Simulation summary

Compound & Symmetry & Theory & Result & measured \\
\hline
ZrPd2Zn & P63/mmc & PBEsol & volumetric mass density 9.24 g cm⁻³; electronic density of states at the Fermi level N(EF) 0.54 per eV per atom & - \\
Sr3W2O8F2 & P-1 & r2SCAN & ΔEf -3.11 eV atom⁻¹ & - \\
AcBi2NiReO9 & P21 & r2SCAN+U & volumetric mass density 8.80 g cm⁻³; energy above the convex hull of competing phases 16 meV per atom & - \\
VF3 & P42/mnm & r2SCAN & ΔEf -3.23 eV atom⁻¹ & VF3 (R-3c): formation enthalpy = -319 kcal/mol (298 K) \\
KNaCoO3 & P21 & r2SCAN+rVV10 & magnetic moment 0.00 Bohr magnetons per atom & - \\
EuRhSi & P4/nmm & PBE & highest magnetic moment on any atom 6.75 μ_B; magnetization 0.00 T; spin polarization ratio at the Fermi energy (absolute value) 0.0 %; lowest energy among non-FM spin configurations, referenced to FM -3 meV per magnetic atom & - \\
Tc5N3 & P-6m2 & r2SCAN & ΔEf -0.09 eV atom⁻¹ & - \\
Cs2CuSbBr6 & R3m & HSEsol & computed minimum direct band gap 2.90 eV; volumetric mass density 4.37 g cm⁻³; energy above the convex hull of competing phases 25 meV per atom & - \\
KLiS & P4/nmm & r2SCAN & magnetic moment 0.00 Bohr magnetons per atom & - \\
Rh2Cu & P-3m1 & PBE & bulk modulus K 211 GPa & - \\
LiMnAs & P4/nmm & HSE06 & magnetic moment 0.00 Bohr magnetons per atom & - \\
NaAlSnS4 & I-4 & r2SCAN & cell volume per atom 25.6 Å3/atom & - \\
LaRu4Be4 & P42/n & r2SCAN & volumetric mass density 7.62 g cm⁻³; E_coh 5.08 eV atom⁻¹; electronic density of states at the Fermi level N(EF) 0.73 per eV per atom & - \\
BaSrAuSb & F-43m & PBE & cell volume per atom 33.4 Å3/atom & - \\
monoclinic Na2ZrCl6 & - & r2SCAN & magnetic moment 0.00 Bohr magnetons per atom & - \\
NbI2Cl & C2/m & r2SCAN+D4 & magnetic moment 0.00 Bohr magnetons per atom & - \\